## Ca2PdCuAl4 (Amm2), neutral missing Pd atom, periodic cell with 32 atoms
HISS results
electronic density of states near the Fermi level (within about 0.4 eV): 0.304 states/eV per atom

## La3Y12Sc (P4/mmm)
GGA-PBEsol results
electronic density of states near the Fermi level (within about 0.4 eV): 1.567 states/eV per atom

## La2CuGa4Al3 (C222)
r2SCAN+SOC results
electronic density of states near the Fermi level (within about 0.4 eV): 0.277 states/eV per atom

## Zr6AlO (R-3)
SG4 results
electronic density of states near the Fermi level (within about 0.4 eV): 0.931 states/eV per atom